Computed values

According to rev-vdW-DF2, the band of the antisymmetric deformation of CH3 bonded to N (8 modes per cell) at the reacting site before the step O-Hf(C5H5)(NMe2)2* → O-HfH(C5H5)(NMe2)* + MeN=CH2 (earlier: HfCp(NMe2)3 binds at O-H and loses NMe2 as HNMe2) on α-cristobalite SiO2(101) with 4.9 single silanols per nm² (1.6 nm² cell) (remark: such values missed their lab check in r2SCAN+rVV10) has a harmonic wavenumber (intensity-weighted mean) of 1438 cm-1.
At the PBEsol level, the band of the Hf-N stretch of NH2 bonded to Hf (mixed with the rock of NH2 bonded to Hf and Si; motion of the slab's own bonds; one mode per cell) at the reacting site after the step N-HfCl3* + NH3 → N-HfCl2(NH2)* + HCl (earlier: HfCl4 binds at N-H and loses Cl as HCl) on β-Si3N4(0001) with NH2 and NH coverages of 6.0 and 6.0 nm⁻² (1.5 nm² cell) (remark: such values missed their lab check in r2SCAN+rVV10; the product may have lower forms; less sure, as it couples to atoms that were held) shows a harmonic wavenumber of 492 cm-1.
At the PBEsol at r2SCAN's lattice level, C on Al's site next to interstitial H in alpha-Al2O3 [R-3c] (charge +2, C1 symmetry, local vibrational mode: the 2nd highest of 6) (remark: its lab check passed, but had no case like this; may depend on the cell's size and k-points) shows a harmonic wavenumber of 1474 cm-1.
At the r2SCAN level, the Al_In–H_i complex in bixbyite indium oxide [Ia-3] (charge +1, C1 symmetry, local vibrational mode: the 3rd highest of 4, a bend or wag of H across its bond to O) shows a harmonic wavenumber of 831 cm-1 and a harmonic wavenumber (¹⁸O in place of ¹⁶O at an O 0.98 Å from the defect's H) of 830 cm-1.
At the PBEsol level, the band of the symmetric Ru-N stretch of NH bonded to N and two Ru (mixed with the skeletal bend at NH bonded to N and two Ru; skeletal bend at Ru bonded to N and 9 Ru; one mode per cell) at the reacting site after the step N2H4 → NHNH2* + H* (N2H4 dissociates at a bond to H) on clean Ru(0001) surface (1.0 nm² cell) (remark: such values missed their lab check in r2SCAN+rVV10; the product may have lower forms) shows a harmonic wavenumber of 510 cm-1.
At the r2SCAN+rVV10 level, the band of the bend of OH bonded to Ge (3 modes per cell) at the reacting site before the step O-H* + Hf(NEtMe)4 → O-Hf(NEtMe)3* + HNEtMe on Ge(100)-(2×1), with one OH and one H on each dimer, and every OH on the same side of the row (1.3 nm² cell) shows a harmonic wavenumber (intensity-weighted mean) of 942 cm-1 and a harmonic wavenumber with D in place of H of 698 cm-1.
At the r2SCAN+rVV10 level, the band of the antisymmetric B-H stretch of BH2 bonded to Si (one mode per cell) at the reacting site after the step BH3(g) → BH2* + H* (at two bonded surface atoms (bare Si and bare Si)) on otherwise H-covered Si(110) (1.3 nm² cell) (remark: the product may have lower forms) shows a harmonic wavenumber of 2663 cm-1, an anharmonic wavenumber (Morse estimate) of 2564 cm-1 and a harmonic wavenumber with D in place of H of 1989 cm-1.
According to PBEsol at r2SCAN's lattice, the C_O–Zr_Hf complex in monoclinic hafnium oxide (charge +4, at a 3-fold site of O, C1 symmetry, local vibrational mode: the highest of 3, mainly a stretch of O-C) (remark: its lab check passed, but had no case like this) has a harmonic wavenumber of 1280 cm-1.
According to r2SCAN, the As_Si–C_Si complex in 4H-silicon carbide (4H polytype, charge +1, C1 symmetry, local vibrational mode: the highest of 6 found about its light atoms, mostly of atoms other than the defect's C, in a phonon gap) (remark: its lab check passed, but had no case like this; the defect has a further local mode, which wasn't calculated) has a harmonic wavenumber of 717 cm-1.
According to PBEsol, the band of the antisymmetric N-H stretch of NH2 bonded to Al (one mode per cell) at the reacting site after the step N-H* + Hf(NEtMe)4 → N-Hf(NEtMe)3* + HNEtMe on saturated AlN(10-10) with one Al–NH2 bond per topmost Al and one N–H bond per topmost N (0.9 nm² cell) (remark: the product may have lower forms) has a harmonic wavenumber of 3460 cm-1.
At the RPBE at r2SCAN's lattice level, Mn on Ga's site next to interstitial H in wurtzite GaN [P63mc] (charge 0, C3v symmetry, local vibrational mode: the 2nd highest of 3, a bend or wag of H across its bond to N, 2-fold degenerate) (remark: may lie within the host's longitudinal optical band) shows a harmonic wavenumber of 746 cm-1.
According to RPBE at r2SCAN's lattice, B on C's site next to interstitial H in C [Fd-3m] (charge 0, C1 but nearly Cs symmetry, local vibrational mode: the 2nd highest of 3) has a harmonic wavenumber of 2069 cm-1.
According to ωB97X-D3(BJ), gaseous SnOCl⁻ (singlet, anion of: chlorooxotin) has a harmonic wavenumber (mode 1 of 3 in ascending order) of 161 cm-1, a harmonic wavenumber (mode 2 of 3 in ascending order) of 244 cm-1 and a harmonic wavenumber (mode 3 of 3 in ascending order) of 810 cm-1.
According to PBEsol at r2SCAN's lattice, the As_Te–H_i complex in zinc-blende cadmium telluride (charge 0, C3v symmetry, local vibrational mode: the highest of 3, mainly a stretch of As-H) has a harmonic wavenumber (64-site cell, one k-point) of 1949 cm-1.
According to ωB97X-D3(BJ), gaseous IO2⁺ (singlet, cation of: iodine dioxide) has a harmonic wavenumber (mode 1 of 3 in ascending order) of 284 cm-1, a harmonic wavenumber (mode 2 of 3 in ascending order) of 719 cm-1 and a harmonic wavenumber (mode 3 of 3 in ascending order) of 816 cm-1.
According to ωB97X-D3(BJ), gaseous InCl2I⁺ (doublet, cation of: dichloroiodoindium) has a harmonic wavenumber (mode 1 of 6 in ascending order) of 34 cm-1, a harmonic wavenumber (mode 2 of 6 in ascending order) of 82 cm-1, a harmonic wavenumber (mode 3 of 6 in ascending order) of 89 cm-1, a harmonic wavenumber (mode 4 of 6 in ascending order) of 152 cm-1, a harmonic wavenumber (mode 5 of 6 in ascending order) of 388 cm-1 and a harmonic wavenumber (mode 6 of 6 in ascending order) of 478 cm-1.
According to rev-vdW-DF2, the band of the Si-O stretch of O bonded to three Mg and Si (one mode per cell) at the reacting site after the step O-H* + SiMe3(NMe2) → O-SiMe3* + HNMe2 on hydroxylated MgO(111), with 13.1 bridging OH per nm² (0.9 nm² cell) (remark: such values missed their lab check in r2SCAN+rVV10; the product may have lower forms) has a harmonic wavenumber of 938 cm-1.
According to HSE06 at r2SCAN's lattice, the Ti_Hf–H_i complex in zircon-type hafnium silicate (charge +1, C1 symmetry, local vibrational mode: the highest of 4, mainly a stretch of O-H) has a harmonic wavenumber of 3444 cm-1.
According to ωB97X-D3(BJ), gaseous IrOCl⁻ (doublet, anion of: chlorooxoiridium) (remark: a ground state's spin is unsure) has a harmonic wavenumber (mode 1 of 3 in ascending order) of 100 cm-1, a harmonic wavenumber (mode 2 of 3 in ascending order) of 344 cm-1 and a harmonic wavenumber (mode 3 of 3 in ascending order) of 972 cm-1.
According to PBEsol at r2SCAN's lattice, H_i in monoclinic gallium oxide (charge +1, Cs symmetry, local vibrational mode: the highest of 3, mainly a stretch of O-H) (remark: rough, as the stretch pulls hard on its neighbours) has a harmonic wavenumber of 1279 cm-1.